Computed values

ωB97M-V/SMD//B3LYP-D4 run on first saddle point for Hf-N bond cleavage in HfF3-NH2, a cluster model of an oxidised hafnium nitride surface, by HCl in water, 3 further explicit waters, etchant at 1 mol/L, its parts already together, a path on which the metal first binds the new group; at this point: Hf-Cl forms finished: Hf(central)–N(leaving) Wiberg index = 0.41, IAO partial charge of the central Hf = 1.79 e, IAO partial charge of the leaving nitrogen atom = -0.76 e, Wiberg index for the partially formed Hf-Cl bond = 0.26